crystal, symmetry, method, result
Fe₂PtPd, "Pmmm, no. 47", PBEsol, DOS within ~0.2 eV of E_F 0.641 states/eV per atom; average v_F 4.494 10⁵ m/s; spin polarisation of the electronic states near the Fermi level -44.67 %; largest local spin magnetic moment μ_spin 2.871 μ_B; M_orb for the most magnetic atomic species 0.062 μ_B
TiSi2C3, Cmc21, r2SCAN, density 3.478 g/cc; mean nearest-neighbour distance 1.895 Å; cell length a 3.162 Å; cell length b 16.99 Å; unit cell dimension c 4.979 Å; average distance from the Ti site to its 4 nearest neighbors 2.045 Å